Calculated properties

DFT-r2SCAN predicts that LiY2CuSe4 (Pmc21) has a total magnetic moment per atom of 0.00 Bohr magnetons per atom. r2SCAN+rVV10 gives Rb2BeGeTe2Se2 (C2/c) a total magnetic moment per atom of 0.00 Bohr magnetons per atom. DFT-r2SCAN predicts that WMoC (Pca21) has a total magnetic moment per atom of 0.00 Bohr magnetons per atom. DFT-r2SCAN predicts that PdSn2 (F-43m) has a total magnetic moment per atom of 0.00 Bohr magnetons per atom. DFT-r2SCAN gives Al15WO24 (R32) a total magnetic moment per atom of 0.00 Bohr magnetons per atom. DFT-r2SCAN predicts that Cs8Co3FeW3ReN14 (P1) has a total magnetic moment per atom of 0.00 Bohr magnetons per atom. DFT-r2SCAN gives Zr2TiC3 (C2/m) a total magnetic moment per atom of 0.00 Bohr magnetons per atom. r2SCAN+rVV10 predicts that MgCd2As6O18 (R-3m) has a total magnetic moment per atom of 0.00 Bohr magnetons per atom. DFT-PBEsol gives Zr3Pb2C2 (R-3m) a total magnetic moment per atom of 0.00 Bohr magnetons per atom. DFT-r2SCAN predicts that NiIr3Si2 (P-4m2) has a total magnetic moment per atom of 0.00 Bohr magnetons per atom. DFT-r2SCAN predicts that Be3GaAlSi6O18 (P-31c) has a total magnetic moment per atom of 0.00 Bohr magnetons per atom. DFT-r2SCAN predicts that NiRu3Os6Cu6Zn2H2 (P3m1) has a total magnetic moment per atom of 0.00 Bohr magnetons per atom. DFT-r2SCAN predicts that LiNbO3-type magnesium titanate has a total magnetic moment per atom of 0.00 Bohr magnetons per atom. r2SCAN+rVV10 gives Ag2ScInS4 (P2/m) a total magnetic moment per atom of 0.00 Bohr magnetons per atom. HSE06+D3 gives CdIn4P4S (R3m) a total magnetic moment per atom of 0.00 Bohr magnetons per atom. DFT-r2SCAN predicts that Hf2GeN (P63/mmc) has a total magnetic moment per atom of 0.00 Bohr magnetons per atom. DFT-HSE06 gives Mn6TiO8 (Fm-3m) a total magnetic moment per atom of 0.00 Bohr magnetons per atom. DFT-r2SCAN gives SrNbO3 (I4/mcm) a total magnetic moment per atom of 0.00 Bohr magnetons per atom. r2SCAN+D4 gives graphite (carbon) (P63/mmc) a total magnetic moment per atom of 0.00 Bohr magnetons per atom. r2SCAN+rVV10 predicts that SrSeO3 (P21/m) has a total magnetic moment per atom of 0.00 Bohr magnetons per atom. r2SCAN+rVV10 predicts that Sc2W5O2 (I4/mmm) has a total magnetic moment per atom of 0.00 Bohr magnetons per atom. DFT-r2SCAN gives Ta3C2 (P63mc) a total magnetic moment per atom of 0.00 Bohr magnetons per atom. DFT-HSE06 gives TiSi2O6 (Fdd2) a total magnetic moment per atom of 0.00 Bohr magnetons per atom. DFT (LDA) predicts that copper(I) telluride (P-3m1) has a total magnetic moment per atom of 0.00 Bohr magnetons per atom. DFT-HSE06 predicts that KNbTeO6 (Ima2) has a total magnetic moment per atom of 0.00 Bohr magnetons per atom. r2SCAN+rVV10 predicts that Sb3AsS4Br3Cl (P1) has a total magnetic moment per atom of 0.00 Bohr magnetons per atom. r2SCAN+rVV10 predicts that Cs2AgTaTe4 (Fddd) has a total magnetic moment per atom of 0.00 Bohr magnetons per atom. DFT-r2SCAN predicts that ScMg2Si2 (P4/mbm) has a total magnetic moment per atom of 0.00 Bohr magnetons per atom. r2SCAN+rVV10 predicts that lead dioxide (P63mc) has a total magnetic moment per atom of 0.00 Bohr magnetons per atom. DFT-r2SCAN gives CsKAgNbS4 (C2/c) a total magnetic moment per atom of 0.00 Bohr magnetons per atom. DFT-r2SCAN predicts that TaVNiPt5 (P4/mmm) has a total magnetic moment per atom of 0.27 Bohr magnetons per atom. r2SCAN+rVV10 gives barium plutonate (Pnma) (remark: the magnetic order is undecided) a total magnetic moment per atom of 0.00 Bohr magnetons per atom.